Calculated properties

| Crystal | Space group | Method | Volume [Å³ per atom] |
|---|---|---|---|
| Hf₂WSiO₈ | No. 156 | rev-vdW-DF2 | 25.7 |